monoclinic Na₂LiN₃O₆ in Cm, No. 8, neutral missing sodium atom, 24 atoms per supercell
functional: HSE06@PBE
calculated widest DOS gap near the Fermi level EF: 2.227 eV
calculated electronic gap between occupied and empty levels: 1.343 eV
total magnetization of the cell: 1 μB
largest local magnetic moment (spin contribution): 0.155 μB

monoclinic ordered In₀.₅Ga₀.₅N (010) in Cm, No. 8, 6.7 Å thick film
functional: PW91
remark: doubtful: it includes the strain energy of another functional's geometry
surface energy per unit area: 1.39 J/m2

orthorhombic TiWAl₄ in Amm2, No. 38
functional: DFT (PBE)
mean density of states in a window of roughly ±0.2 eV centred on EF: 0.620 states/eV per atom

ilmenite NiTiO3 in R-3, (0001) surface, 18.1 Å film
functional: r2SCAN meta-GGA
remark: not the ground state
VBM depth below vacuum: 7.48 eV

orthorhombic ordered SnS₀.₅Se₀.₅ (100) in Pmn2₁, No. 31, 8.2 Å thick film
functional: r2SCAN meta-GGA
VBM depth below vacuum: 5.26 eV

Zr4Al3 in Cmmm, neutral Zr vacancy (8-fold site), 28-atom cell, Al-rich
functional: DFT (PBE)
defect formation enthalpy ΔHf: 1.49 eV

GeSb2Se4, sheet
functional: vdW-DF-cx
remark: doubtful
EA: 5.68 eV

cubic Ti₃W in Fm-3m, No. 225
functional: DFT (PBE)
mean density of states in a window of roughly ±0.4 eV centred on EF: 1.796 states/eV per atom

monoclinic AlB₅N₃P₃ in Cm, No. 8, neutral missing boron atom (site 5 of 5), 36-atom cell, chemical potentials of the pure elements
functional: PBE+D3(BJ)
defect formation enthalpy ΔHf: 1.59 eV

NbW4 in I4/mmm, neutral Nb-on-W antisite (next to 4 Nb and 4 W), 25-atom cell, W-rich
functional: r2SCAN meta-GGA
defect formation enthalpy ΔHf: 0.16 eV

orthorhombic ordered Co₂Hf₀.₅Zr₀.₅Si₁.₅Ge₀.₅ in Amm2, No. 38
functional: WC
mean atomic volume: 13.5 A^3/atom

monoclinic ordered Na₀.₅Li₀.₅NbBr₆ in Pc, No. 7
functional: DFT (PBE)
hole effective mass (harmonic mean over directions): 1.935 m_e

ordered ZrS₀.₅SeTe₀.₅, 2D sheet
functional: r2SCAN meta-GGA
VBM depth below vacuum: 5.39 eV

alpha-magnesium bismuthide (11-20) in P-3m1, No. 164, 9.3 Å thick film
functional: DFT (PBE)
surface energy per unit area: 0.46 J/m2

SrCuSb in P63/mmc, Sn substituting for Sb, 1 in 8
functional: r2SCAN meta-GGA
mean density of states in a window of roughly ±0.4 eV centred on EF: 0.127 states/eV per atom

rhombohedral ordered In₀.₅Ga₀.₅As₀.₂₅P₀.₇₅ in R3m, No. 160, neutral missing indium atom (next to 1 As and 3 P), 32-atom cell, chemical potentials of the pure elements
functional: PBE+D3(BJ)
remark: doubtful: it includes the strain energy of another functional's geometry
defect formation enthalpy ΔHf: 3.52 eV